Calculated properties

Sb2SiV4(101) surface (I4/mcm), slab thickness = 10.5 Å by WC -> density of states within about 0.2 eV of the Fermi level 0.965 states/eV per atom